Computed values

According to r²SCAN on HSE06 geometries, the Nb-N pair (Nb_Zr–N_O) in monoclinic ZrO2 (P2_1/c) (charge -1, spin 1/2, on the O site with 4 Zr at a mean 2.21 Å, about C1 symmetry, nucleus: Zr with 7 O at 2.05 to 2.28 Å, 3.43 Å from the atom with the most spin) (remark: not checked against measurements) has a ⁹¹Zr quadrupole coupling constant CQ of -21.0 MHz.